Formula  Symmetry  Theory  Imaginary refractive index k of the film at 365 nm  Film refractive index at 365 nm
Pr₂CdO₂  I4/mmm  r2SCAN, with independent particles  0.54  2.09